Simulation summary

With TASK, we obtain for a near-interface Si vacancy in SiO2/Si(111) (8.0 Å into the Si from interface 1, at a site bonded to 4 Si) (remark: one site in one model; shallow levels aren't counted) an equilibrium charge state at E_F = E_VBM of Si of 0.00 e and an equilibrium charge state at E_F = E_C in Si of -2 e.

With HISS, we obtain for the (V_O + H) complex near the interface of a Hf0.5Zr0.5O2/SiO2 stack on a Si(001) substrate (0.1 Å into the amorphous Hf0.5Zr0.5O2 from interface 2, the first interface of SiO2 with Hf0.5Zr0.5O2) (remark: one site in one model; shallow levels aren't counted; the passivant doesn't stay bonded at the defect; includes a wider rearrangement of the stack; its depth differs with its charge) an equilibrium charge state at E_F = E_VBM of Si of 3 e and an equilibrium charge state at E_F = E_C in Si of 1 e.